Calculations on BaIPSr (R3m) with r2SCAN meta-GGA yield a relative permittivity εr (electronic contribution, averaged over directions) of 5.173 and a static refractive index n(0) averaged over directions of 2.275.